Computed values

Within Boltzmann equation in PET-MAD, on a structure that the potential relaxed and DFT didn't, HgCuLaSrO4 in P2/m (temperature: 300, grain: 50) is found to have a wave-like tunneling fraction of κ_L at room temperature from the Boltzmann transport equation with a machine learning potential of 2.06 %, a relative contribution of four-phonon processes to the scattering of heat-carrying modes at room temperature, from the Boltzmann transport equation with a machine-learned potential of 15.7 %, a phonon mean free path at 50% cumulative lattice thermal conductivity at room temperature (BTE, machine-learning potential) of 71.7 nm, an aa component of the lattice thermal conductivity tensor at room temperature (phonon Boltzmann equation, ML interatomic potential) of 5.40 W/m·K, a lattice contribution to the thermal conductivity along b at room temperature (Boltzmann transport, ML interatomic potential) of 6.53 W/m·K and a MLIP-based BTE lattice thermal conductivity along c at room temperature of 10.83 W/m·K.
Bi3La19Ba5S29 in P1 was studied in r2SCAN, where its shear modulus equals 30 GPa and its tensile modulus equals 77 GPa.
Ca2MgC3O9 in P2_12_12_1 was studied in r2SCAN, where its high-frequency dielectric constant ε_∞ (r2SCAN) equals 2.53.
SnTi4PbBa2O12 in Pmm2 was studied in r2SCAN, where its cell volume per atom equals 12.9 A^3/atom.
Within r2SCAN, Fe5Al3 in Im-3m is found to have a largest atomic magnetic moment of 2.77 μ_B, a saturation magnetic polarisation J_s of 1.41 T, an abs(P(E_F)) of 50 % and an energy by which FM order is favored over the best competing order of 23 meV per magnetic atom.
SiTe in Cmc21 was studied in G0W0 with spin-orbit coupling, where its computed E_gap equals 1.13 eV. Experiment gives SiTe (amorphous) an optical gap of 1.24 eV (mobility edge to mobility edge transition, pump-probe reflectivity).
Al3AgAs2Se2 in P-4m2 was studied in PBEsol, with HSE06's band energies, where its hole weighted mobility μ_w (mobility × DOS mass^(3/2)) equals 45 cm²/(V s) and its basal-plane hole mobility (tetragonal, trigonal or hexagonal crystal) equals 63 cm²/(V s).
BSeCl in P6_3mc was studied in r²SCAN+rVV10, where its shear modulus equals 24 GPa and its tensile modulus equals 59 GPa.